Calculated properties

We ran r2SCAN meta-GGA on Hf3NbO (No. 221) (remark: metallic, and in good metals electrons carry most of the heat) and found that its B/G is 2.02, its longitudinal sound velocity vL is 4.70 km/s, its transverse elastic wave velocity vt is 2.57 km/s, its average elastic wave velocity vm is 2.87 km/s, its Debye temperature TD is 328 K and its minimum lattice thermal conductivity κ_min is 0.81 W/(m·K). When MnFe3Ga (No. 11) is calculated with r2SCAN meta-GGA (remark: metallic, and in good metals electrons carry most of the heat), the B/G is 2.32, the longitudinal sound velocity vL is 5.20 km/s, the transverse elastic wave velocity vt is 2.72 km/s, the average elastic wave velocity vm is 3.04 km/s, the Debye temperature TD is 389 K and the minimum lattice thermal conductivity κ_min is 1.1 W/(m·K). When NH4FeBP2O8(OH) (No. 14) is calculated with r2SCAN+U, the B/G is 1.57, the longitudinal sound velocity vL is 5.66 km/s, the transverse elastic wave velocity vt is 3.32 km/s, the average elastic wave velocity vm is 3.68 km/s, the Debye temperature TD is 512 K and the minimum lattice thermal conductivity κ_min is 1.5 W/(m·K). We ran r2SCAN meta-GGA on TiRhCuGa (No. 216) (remark: metallic, and in good metals electrons carry most of the heat) and found that its B/G is 4.24, its longitudinal sound velocity vL is 5.27 km/s, its transverse elastic wave velocity vt is 2.23 km/s, its average elastic wave velocity vm is 2.52 km/s, its Debye temperature TD is 313 K and its minimum lattice thermal conductivity κ_min is 0.94 W/(m·K).